Calculated properties

Formula & Space group & System & Functional & Remark & Result \\
\hline
amorphous InGaZnO4 of low density (5.53 g/cm³) & - & Zn atom (neighbours O at 1.99, 2.01, 2.01 and 2.05 Å; nearest metal Ga at 2.87 Å; 1.87 Å from the defect) at an O vacancy (charge +1; the missing O was bonded to 1 In, 1 Ga and 1 Zn; nearest metals Ga at 1.7 Å, Zn at 1.9 Å, In at 2.3 Å, Ga at 2.8 Å and Ga at 3.3 Å) & r2SCAN meta-GGA & a learned potential made the glass; this form is never the stable one in HSE06 & net s spin on the atom (in its PAW sphere) 0.010 electrons; net p spin on the atom (in its PAW sphere) 0.022 electrons; net d spin on the atom (in its PAW sphere) 0.024 electrons \\
compacted amorphous SiO₂ & - & one HF molecule, passing through a ring of 10 Si and 10 O at one periodic cell's bottleneck, centred 1.78 Å from the nearest atom of the undisturbed structure, closest contact 1.57 Å between H of the gas and O of the glass & PBE0-D3(BJ) on r²SCAN+rVV10 geometries & not checked against measurements; the glass is a bond-switching model & barrier to permeation (highest point of the easiest path through the glass, relative to the free gas) 0.69 eV; barrier to diffusion (highest point of the easiest path through the glass, relative to the lowest site) 1.01 eV \\
monoclinic HfO₂ & P2₁/c & Mg_Hf–N_O, charge +2, spin 1/2, on the O site with 3 Hf at a mean 2.08 Å, about C1 symmetry, nucleus: O with 1 N at 1.36 Å and 2 Hf at 2.15 to 2.26 Å, 1.36 Å from the atom with the most spin & PBEsol on HSE06 geometries & - & isotropic ¹⁷O hyperfine coupling a -4.71 MHz; axial ¹⁷O hyperfine coupling b (A∥ = a + 2b) -24.0 MHz; quadrupole coupling eQVzz/h of ¹⁷O -10.8 MHz; net spin on the atom (in its Voronoi cell) 0.143 electrons \\
interstitial H atom close to the interface of amorphous HfO₂ with single-layer WSe₂ & - & 0.3 Å into the monolayer WSe2 from interface 1, bonded to 1 O at charge +1, bonded to 1 Hf at charge -1 & HSE06+D3(BJ) & one site in one model; its depth differs with its charge & net spin moment (charge state +1) 0.00 μB; length of the H atom's shortest bond, to O (charge state +1) 0.970 Å; intrinsic atomic orbital (IAO) charge of the H atom (charge state +1) 0.37 e \\